DFT results

Q: What does DFT (LDA) give for the (001) surface plane of Cu1 S2 Y1 (P2_12_12_1) (6.2 Å slab)?
A: The electron affinity is 4.20 eV.

Q: What does DFT-r2SCAN give for the (11-20) surface plane of As2 B4 P1 Sb1 (R3m) (6.8 Å slab)?
A: The electron affinity is 4.71 eV.

Task: estimate the r2SCAN+rVV10 result for a nanosheet of Ge1 Sb2 Te4 (R3m) (1-layer slab) (remark: doubtful).
Answer: electron affinity 4.72 eV

Q: What does DFT-HSE06 give for the (11-20) surface plane of Bi2 Ca1 O6 (P-31m) (5.5 Å slab)?
A: The electron affinity is 5.90 eV.

Q: What does r2SCAN+D3(BJ) give for a sheet of W2S3Se (Pc) (2 layers) (remark: doubtful)?
A: The electron affinity is 3.65 eV.

Q: What does DFT-HSE06 give for a thin (110)-oriented layer of Ca3 Se4 Sn1 (~12 Å thick ({100} of the parent cubic lattice))?
A: The electron affinity is 2.44 eV.

Q: What does r2SCAN+D3(BJ)+SOC give for the (100) surface of SrTeF6 (C2/m) (8.9 Å film)?
A: The electron affinity is 2.33 eV.

Task: estimate the HISS result for the (11-20) surface plane of Mg1 Pb1 S3 Sn1 (P3m1) (7.9 Å slab).
Answer: electron affinity 3.11 eV